First-principles data

Task: estimate the PBEsol ΔSCF on r2SCAN+rVV10 geometries result for a Si atom (in SiH3; bonded to 3 H, and to O of the surface) of reacted Si2H6 (split into SiH3 (on O) and SiH3 (on Zr)) on pristine ($\bar{1}$11) facet of m-ZrO$_{2}$ (coverage = 0.75/nm2) (remark: its lab check passed, but had no case like this; other products may be lower).
Answer: Si 2p3/2 BE (vs. E$_{vac}$ of the adsorbate-free surface, one-point calibration to experiment) 106.11 eV

Task: estimate the r2SCAN ΔSCF on r2SCAN+rVV10 geometries result for a surface Si atom (bonded to 3 Co and Si, and to N of the adsorbate; 0.1 Å above the adsorbate-free surface's top heavy atom) beside reacted SiH3(NEt2) (split into C4H12NSi (on Co and Si) and H (on Co and Si)) on CoSi$_{2}$(111) (bare, Si-Co-Si termination) (coverage = 0.91/nm2) (remark: its lab check passed, but had no case like this; other products may be lower).
Answer: Fermi-referenced Si 2p3/2 XPS binding energy calibrated to a single measured peak 99.52 eV, Si 2p3/2 relative binding energy (substrate line set to zero) 0.13 eV, Si 2p3/2 initial-state shift vs. the substrate line 0.16 eV and final-state component of the Si 2p3/2 CLS (referenced to the substrate line) -0.03 eV

Q: What does HSE06 ΔSCF on r2SCAN+rVV10 geometries give for a surface Si atom (bonded to 3 Si, and to O of the adsorbate; level with the adsorbate-free surface's top heavy atom) beside reacted HCOOH (turned into CH3O2 (with H from the slab, on Si)) on (2×1)-reconstructed Si(100) surface with each dimer atom capped by one H (coverage = 0.85/nm2) (remark: other products may be lower)?
A: The Si 2p3/2 BE (vs. E$_{vac}$ of the adsorbate-free surface, one-point calibration to experiment) is 104.80 eV and the Si 2p3/2 relative binding energy (substrate line set to zero) is 0.89 eV.

Q: What does r2SCAN ΔSCF on r2SCAN+rVV10 geometries give for a Si atom (in H2ISi; bonded to 2 H and I, and to 3 Cu of the surface) of reacted SiH2I2 (split into H2ISi (on Cu) and I (on Cu)) on uncovered (111) face of copper (coverage = 1.14/nm2) (remark: its lab check passed, but had no case like this; other products may be lower)?
A: The Fermi-referenced Si 2p3/2 XPS binding energy calibrated to a single measured peak is 99.89 eV.

Q: What does HSE06 ΔSCF on r2SCAN+rVV10 geometries give for a surface Si atom (bonded to 3 O, and to F of the adsorbate; 1.1 Å below the adsorbate-free surface's top heavy atom) beside reacted F2 (split into FHO (with OH from the slab, with no bond to the surface) and F (on Si)) on α-quartz SiO2(0001) with 9.7 geminal silanols per nm² (coverage 0.70 per nm²) (remark: its lab check passed, but had no case like this; other products may be lower)?
A: The Si 2p3/2 BE (vs. E$_{vac}$ of the adsorbate-free surface, one-point calibration to experiment) is 109.23 eV and the Si 2p3/2 relative binding energy (substrate line set to zero) is 0.50 eV.

Q: What does r2SCAN ΔSCF on r2SCAN+rVV10 geometries give for a surface Si atom (bonded to 4 Ni and Si, and to N of the adsorbate; level with the adsorbate-free surface's top heavy atom) beside intact adsorbed NO on bare NiSi(010), in the setting Pnma, whose b is the shortest axis (coverage 0.89 per nm²) (remark: its lab check passed, but had no case like this; the thin slab distorts; the surface is metastable, as it has a lower form; at best metastable, as a reacted form is lower)?
A: The Fermi-referenced Si 2p3/2 XPS binding energy calibrated to a single measured peak is 99.56 eV, the Si 2p3/2 relative binding energy (substrate line set to zero) is -0.01 eV, the Si 2p3/2 initial-state shift vs. the substrate line is -0.16 eV and the final-state component of the Si 2p3/2 CLS (referenced to the substrate line) is 0.15 eV.

Q: What does HSE06 ΔSCF on r2SCAN+rVV10 geometries give for a surface Si atom (bonded to 3 N, and to Cl of the adsorbate; 0.3 Å below the adsorbate-free surface's top heavy atom; Si-N 1.61 to 1.77 Å, Si-adsorbate Cl 2.30 Å) beside intact adsorbed AlCl3 on β-Si$_{3}$N$_{4}$ (0001) surface without adsorbates (coverage = 0.67/nm2) (remark: its lab check passed, but had no case like this; the surface is metastable, as it has a lower form; at best metastable, as a reacted form is lower)?
A: The Si 2p3/2 BE (vs. E$_{vac}$ of the adsorbate-free surface, one-point calibration to experiment) is 107.38 eV and the Si 2p3/2 relative binding energy (substrate line set to zero) is 0.57 eV.

Q: What does r2SCAN ΔSCF on r2SCAN+rVV10 geometries give for a surface Si atom (bonded to Si and 3 Ti, and to N of the adsorbate; level with the adsorbate-free surface's top heavy atom; one of 2 alike) beside intact adsorbed NO on clean C54 TiSi$_{2}$(001) surface (coverage = 0.64/nm2) (remark: its lab check passed, but had no case like this; the thin slab distorts; the surface is metastable, as it has a lower form; at best metastable, as a reacted form is lower)?
A: The Fermi-referenced Si 2p3/2 XPS binding energy calibrated to a single measured peak is 99.70 eV, the Si 2p3/2 relative binding energy (substrate line set to zero) is 0.72 eV, the Si 2p3/2 initial-state shift vs. the substrate line is 0.76 eV and the final-state component of the Si 2p3/2 CLS (referenced to the substrate line) is -0.04 eV.

Task: estimate the PBEsol ΔSCF on r2SCAN+rVV10 geometries result for a Si atom (in C2H6ClSi; bonded to 2 C and Cl, and to Ni of the surface) of reacted SiMe2Cl2 (split into C2H6ClSi (on Al and Ni) and Cl (on Al and Ni)) on bare NiAl(110) (coverage 1.08 per nm²) (remark: its lab check passed, but had no case like this; other products may be lower).
Answer: Fermi-referenced Si 2p3/2 XPS binding energy calibrated to a single measured peak 100.35 eV

Q: What does r2SCAN ΔSCF on r2SCAN+rVV10 geometries give for a Si atom (in C6H15O3Si; bonded to 3 O, and to O of the surface) of reacted Si(OEt)4 (split into C6H15O3Si (on Ir and O) and C2H5O (on Ir)) on Ir(111)-(2×2) with 0.25 ML of O in fcc sites (coverage = 0.98/nm2) (remark: its lab check passed, but had no case like this; other products may be lower)?
A: The Fermi-referenced Si 2p3/2 XPS binding energy calibrated to a single measured peak is 101.37 eV.

Task: estimate the HSE06 ΔSCF on r2SCAN+rVV10 geometries result for a Si atom (bonded to 2 H and 2 Br) of gaseous dibromosilane (SiH2Br2) (isolated molecule).
Answer: Si 2p3/2 CEBE (vs. vacuum, calibrated to one measured line) 108.58 eV and shift in Si 2p3/2 core ionisation energy relative to silicon attached to 4 H in SiH$_{4}$ gas 1.48 eV

Q: What does PBEsol ΔSCF on r2SCAN+rVV10 geometries give for a Si atom (bonded to 2 C and 2 N, and to O of the surface) of intact adsorbed SiMe2(NMe2)2 on p(2×1)-O/Mo(110) (0.5 ML, threefold hollow) (coverage = 0.89/nm2) (remark: its lab check passed, but had no case like this)?
A: The Fermi-referenced Si 2p3/2 XPS binding energy calibrated to a single measured peak is 101.22 eV.

Task: estimate the r2SCAN ΔSCF on r2SCAN+rVV10 geometries result for a Si atom (in Cl2Si; bonded to 2 Cl, and to 3 Ru of the surface) of reacted SiH2Cl2 (split into Cl2Si (on Ru) and 2 × H (on Ru)) on uncovered (0001) face of ruthenium (coverage = 0.99/nm2) (remark: its lab check passed, but had no case like this; other products may be lower).
Answer: Fermi-referenced Si 2p3/2 XPS binding energy calibrated to a single measured peak 100.20 eV

Q: What does PBEsol ΔSCF on r2SCAN+rVV10 geometries give for a Si atom (bonded to 2 C and 2 Cl) of intact adsorbed SiMe2Cl2 on clean (110)-oriented RuAl surface (coverage = 1.00/nm2) (remark: its lab check passed, but had no case like this; at best metastable, as a reacted form is lower)?
A: The Fermi-referenced Si 2p3/2 XPS binding energy calibrated to a single measured peak is 102.19 eV.

Task: estimate the RPBE ΔSCF on r2SCAN+rVV10 geometries result for a Si atom (bonded to 2 H and 2 Si) of gaseous trisilane (Si3H8) (in the isolated-molecule limit).
Answer: Si 2p3/2 CEBE (vs. vacuum, calibrated to one measured line) 106.17 eV and shift in Si 2p3/2 core ionisation energy relative to silicon attached to 4 H in SiH$_{4}$ gas -0.93 eV

Q: What does PBEsol ΔSCF on r2SCAN+rVV10 geometries give for a Si atom (in SiH; bonded to H, and to 3 W of the surface; one of 2 alike) of reacted Si2H6 (split into 2 × SiH3 (on W)) on uncovered (110) face of tungsten (coverage = 0.88/nm2) (remark: its lab check passed, but had no case like this; other products may be lower)?
A: The Fermi-referenced Si 2p3/2 XPS binding energy calibrated to a single measured peak is 99.85 eV.

Task: estimate the HSE06 ΔSCF on r2SCAN+rVV10 geometries result for a Si atom (in ClH2Si; bonded to 2 H and Cl, and to N of the surface) of reacted SiH2Cl2 (split into ClH2Si (on Al and N) and Cl (on Al)) on clean (10$\bar{1}$0)-oriented AlN surface (coverage = 1.08/nm2) (remark: its lab check passed, but had no case like this; other products may be lower).
Answer: Si 2p3/2 BE (vs. E$_{vac}$ of the adsorbate-free surface, one-point calibration to experiment) 106.85 eV

Q: What does r2SCAN ΔSCF on r2SCAN+rVV10 geometries give for a Si atom (in C3H9Si; bonded to 3 C, and to O of the surface) of the adsorbed product of the step O-H* + SiMe3(NMe2) → O-SiMe3* + HNMe2 on OH-terminated GaN(0001) with H$_{2}$O replacing OH on one in four of the top Ga atoms (coverage = 0.95/nm2) (remark: its lab check passed, but had no case like this; the slab has an unscreened polarization field; the surface is metastable, as it has a lower form; the slab's own field lowers the top's lines by roughly 0.2 eV against the substrate's; the product may have lower forms)?
A: The Si 2p3/2 BE (vs. E$_{vac}$ of the adsorbate-free surface, one-point calibration to experiment) is 105.29 eV.

Task: estimate the RPBE ΔSCF on r2SCAN+rVV10 geometries result for a Si atom (in Cl3Si; bonded to 3 Cl, and to Ti of the surface) of reacted SiCl4 (split into Cl3Si (on Ti) and Cl (on Ti)) on bare TiN(100) (coverage 0.86 per nm²) (remark: its lab check passed, but had no case like this; other products may be lower).
Answer: Fermi-referenced Si 2p3/2 XPS binding energy calibrated to a single measured peak 101.81 eV